Simulation summary

single W adatom on 3% biaxially tensile-strained Cu(111); RPBE (remark: the same calculation in r2SCAN+rVV10 missed its lab check on metal adatoms); adsorption energy from the free atom (negative if bound): -2.602 eV
single ruthenium adatom on ruthenium (0001) with tantalum on a quarter of the top-layer lattice sites; RPBE (remark: the same calculation in r2SCAN+rVV10 missed its lab check on metal adatoms; functionals disagree on its spin; the added element's arrangement is assumed); adsorption energy from the free atom (negative if bound): -5.069 eV
single Ru atom adsorbed on W(211); r2SCAN+rVV10 (remark: this method missed its lab check on metal adatoms; the program warned about an electronic state; the slab's magnetism may be an artefact); adsorption energy from the free atom (negative if bound): -6.674 eV